Simulation summary

formula	symmetry	system	method	remark	result
ZrMoN2	P-6	-	DFT-r2SCAN	-	atomic volume 11.7 Å3/atom
VCr	Pm-3m, no. 221	-	PET-OMAD-S (machine-learned potential)	-	atomic volume 11.9 Å3/atom
Ga3Al2P4N	R3m, no. 160	-	DFT-r2SCAN	-	formation energy -0.47 eV/atom
Ta2MoSi	Ama2, no. 40	-	DFT-r2SCAN	doubtful	electron-phonon interaction constant lambda 0.318; electron mean free path at 300 K 4.463 nm
ordered W2CSi0.5Ge0.5	P-6m2, no. 187	-	DFT-PBEsol	-	bulk modulus B_0 257 GPa
Pt6InGe	P4/mmm, no. 123	-	DFT-HSE06	-	electronic density of states near the Fermi level (within about 0.2 eV) 0.390 states/eV per atom
In2Ti2O7	C2/m	-2% biaxial strain in the (001) plane	HLE17	-	theoretical VBM–CBM gap 3.43 eV
TiCuAl2	Imm2, no. 44	fixed CoCuAl2 cell	GAM	doubtful: it relaxed to a cell whose proportions differ from the given one's by over 8%	lowest ω_opt(Γ) (< 0 if imaginary) 193.0 1/cm
Zr2InAlC	P4/mmm, no. 123	-	PET-OMAD-S (machine-learned potential)	-	second-order elastic constant C44 76.44 GPa; Poisson's ratio (Voigt–Reuss–Hill average) 0.286; longitudinal wave velocity of the polycrystalline aggregate 5.750 km s⁻¹; polycrystalline transverse sound velocity 3.150 km s⁻¹; Debye temperature (elastic) 407.2 K
Ti2WNi	Fm-3m, no. 225	under uniaxial strain of +1.5% in the [001] direction	MACE-MPA-0 (machine-learned potential)	-	atomic volume 14.8 Å3/atom
MgIn2SeSTe2	P1, no. 1	-	TASK	doubtful	m_h* (harmonic average over directions) 0.408 mₑ
CaMgGe	F-43m, no. 216	-	PET-OMat-S (machine-learned potential)	-	bulk modulus B_0 36 GPa
VNi2Ag	P4/mmm, no. 123	fixed VPd2Ag cell	DFT-r2SCAN	-	⟨d_NN⟩ 2.605 Å; mean bond length between the Ni site and its 12 nearest neighbours 2.773 Å
Ni2Ga2Sn	P-3m1	-1.5% biaxial strain in the (0001) plane	DFT-HSE06	doubtful	E_strained − E_unstrained 5.148 meV per atom
ordered ZnS0.25Se0.5Te0.25	Pmm2, no. 25	-	WC	-	theoretical VBM–CBM gap 0.87 eV
AgHS	Aem2, no. 39	-	PBEsol+D3(BJ)	doubtful: it relaxed to a cell whose proportions differ from the given one's by over 8%	lowest ω_opt(Γ) (< 0 if imaginary) 46.41 1/cm